We ran PBE on monoclinic Sc$_2$GeHfO$_7$ (Cm) and found that its calculated band gap is 4.3 eV.